{"formula": "a-Al2O3 with F coverage of 7.2 nm⁻²", "case": "surface Al atom (bonded to 4 O and F, and to N of the adsorbate; 1.7 Å below the adsorbate-free surface's top heavy atom) beside intact adsorbed aniline, adsorbed at a surface density of 0.90 × 10¹⁴ per cm²", "xc": "r²SCAN ΔSCF on r²SCAN+rVV10 geometries", "remark": "its lab check passed, but had no case like this; one small patch, and a learned potential made the glass; the surface is metastable, as it has a lower form; a bond of the surface opens", "core-level Al 2p3/2 binding-energy shift (relative to the substrate's own line) [eV]": 0.34, "initial-state part of the Al 2p3/2 shift (relative to the substrate's own line) [eV]": 0.30, "final-state (screening) part of the Al 2p3/2 shift (relative to the substrate's own line) [eV]": 0.04}